Simulation summary

At the DFT (r2SCAN) level, cubic Ga3CoMo2 (P4_132) shows a mass per unit volume of 9.37 g/cm^3, a decomposition energy (negative if stable) of 81 meV per atom, a cohesive energy Ec of 4.20 eV atom⁻¹ and an electronic DOS g(EF) of 0.52 per eV per atom.

According to DFT (r2SCAN), orthorhombic WScB2 (Cmcm) has a net spin moment of 0.0 μB per atom.

According to DFT (r2SCAN), Mn4AlSi3N8 (P-4) has a cell volume per atom of 11 Å^3/atom.

According to hybrid DFT (HSE06), rhombohedral PrIF2 (R-3m) (remark: 4f levels left out) has a theoretical Eg of 4.8 eV.